Calculated properties

| crystal | space group | case | theory | remark | result |
|---|---|---|---|---|---|
| BeCdHgTe3 | Cm | - | WC | - | direction-averaged hole mass mh (harmonic mean) 0.149 m_0 |
| SnSSe | P63mc | 2D slab, 1L nanosheet | LDA | - | direction-averaged hole mass mh (harmonic mean) 0.347 m_0 |
| Li2PdBr6 | P-31m | - | r²SCAN | - | direction-averaged hole mass mh (harmonic mean) 2.002 m_0 |
| BaSr2CaSb2O | I4mm | - | r²SCAN | - | direction-averaged hole mass mh (harmonic mean) 0.312 m_0 |
| LaCu2InO4 | P-3m1 | - | r2SCAN+rVV10 | doubtful | direction-averaged hole mass mh (harmonic mean) 3.619 m_0 |
| LiZnCdGaSe4 | I-4 | - | PBEsol+U | - | direction-averaged hole mass mh (harmonic mean) 0.378 m_0; enthalpy of mixing ΔH_mix from the I-42m end members LiZn2GaSe4 and LiCd2GaSe4 -1.613 meV per atom |
| CsKAcBiTe4 | P2/m | - | BEEF-vdW | - | direction-averaged hole mass mh (harmonic mean) 0.580 m_0; Hill-averaged shear modulus GH 12.62 GPa; modulus of elasticity (Hill average) 32.05 GPa; maximum zone-centre vibrational frequency of the computational cell 120.6 cm^-1; Poisson's ratio νH in the Hill approximation 0.270; polycrystalline longitudinal sound velocity 2.754 km s⁻¹ |
| InGa3Se4Te4 | P1 | - | HSEsol | - | direction-averaged hole mass mh (harmonic mean) 0.394 m_0 |
| HfZrTiSiO8 | I-4 | - | WC | - | direction-averaged hole mass mh (harmonic mean) 2.304 m_0 |
| Al2InGa3PAs5 | R3 | - | GGA-PBEsol | - | direction-averaged hole mass mh (harmonic mean) 0.157 m_0; median optical excitation energy 3.737 eV; enthalpy of mixing ΔH_mix from the R3 end members In3Ga3PAs5 and Al3Ga3PAs5 -0.723 meV per atom |
| SrAgBiSe3 | P21/m | - | r2SCAN+D3(BJ) | - | direction-averaged hole mass mh (harmonic mean) 0.823 m_0 |
| Ca4SnO5 | I4 | - | GGA-PBEsol | doubtful | direction-averaged hole mass mh (harmonic mean) 0.829 m_0 |
| Hf3ZrO8 | Pm | - | r²SCAN | - | direction-averaged hole mass mh (harmonic mean) 1.091 m_0; median optical excitation energy 9.180 eV; enthalpy of mixing ΔH_mix from the Pnma end members HfO2 and ZrO2 0.828 meV per atom |
| SnSi3Ge4C8 | Fmm2 | - | LDA | - | direction-averaged hole mass mh (harmonic mean) 0.438 m_0 |
| USeO5 | P21/m | - | rVV10 | - | direction-averaged hole mass mh (harmonic mean) 2.535 m_0 |
| Cd4Te2SSe | Cm | - | PBEsol+D3(BJ) | - | direction-averaged hole mass mh (harmonic mean) 0.209 m_0; enthalpy of mixing ΔH_mix from the Cm end members Cd4S3Se and Cd4Te3Se 16.95 meV per atom |